At the r2SCAN+rVV10 level, Cs3YTh2S6 [C2/m] shows a ħω_p (intraband, unscreened) of 2.53 eV, a minimum unscreened plasma energy over polarizations of 1.63 eV, an energy of the lowest-lying plasmon of 12.89 eV, an absorptance averaged over the solar spectrum in the opaque limit of 78 %, a visible transmittance T_vis at a film thickness of 10 nm of 84 % and a hyperbolic spectral bandwidth Δ(ħω) of 0.20 eV.

According to r2SCAN, MgScO(BO₃) [Pmc2₁, no. 26] has an electron effective mass m* of 1.70 mₑ.

At the r2SCAN+rVV10 shifted to the HSE06 gap level, BaHfCl6 [C2/c] shows a n∞ of 1.82, an ε∞ of 3.31, an index of refraction at 589 nm of 1.85, a long-wavelength birefringence of 0.028, a birefringence at 589 nm of 0.032 and an Abbe number (νd) of 33.

According to r2SCAN+rVV10, the 121Sb Mössbauer spectrum of InSbTe₂ [P2₁/m, no. 11] has an antimony isomer shift referenced to InSb of -5.06 mm/s, an eQV_zz(Sb) of -3.64 mm/s, a Sb-site Vzz of 8.30 ×10²¹ V/m² and a Sb quadrupolar asymmetry parameter ηQ of 0.06.